compound; system; theory; remark; screening component of the substrate-referenced aluminum 2p3/2 binding-energy shift [eV]
(0001) surface of AlN with three fluorine atoms for every four outermost aluminum atoms; "surface Al atom (bonded to 3 N and F; 1.8 Å below the adsorbate-free surface's top heavy atom) beside reacted SiH2Cl2 (split into ClH2Si (on Al and F) and Cl (on Al)), coverage 1.00 per nm²"; r²SCAN ΔSCF on r²SCAN+rVV10 geometries; "its lab check passed, but had no case like this; the slab has an unscreened polarization field; other products may be lower"; 0.26